compound, symmetry, system, theory, result, observed
indium oxide(11-20) surface, R-3, 8.3 Å thick film, HSE06, E_vac − E_CBM 5.18 eV, In2O3 (Ia-3): electron affinity 4.45 eV
niobium selenide (Nb5Se4), I4/m, "Zn substitutional on Nb (7-fold site), 1 in every 15 substituted", r2SCAN, energy of substitution 1.22 eV, -